{"compound": "beta-MoSi2", "system": "point defect Sn(Mo), 1-in-9 replacement", "method": "DFT (PBE)", "remark": "doubtful: it includes the strain energy of another functional's geometry", "substitutional energy [eV]": 6.5}
{"compound": "RuIrO4", "space_group": "P-421m", "method": "r2SCAN meta-GGA", "unit cell dimension a [Å]": 4.492, "lattice parameter c [Å]": 6.296}